DFT (PBEsol) predicts that ordered Cd0.5Zn0.5Ga2O4 in F-43m (+2.4% uniaxial strain along [110]) (remark: doubtful) has a hole mass (harmonic mean over directions) of 1.987 m_e.
DFT (PBEsol) gives NaLiAs2Se4 in Cm (+1% uniaxial strain along [010]) a mean electron mass of 0.13 m_e.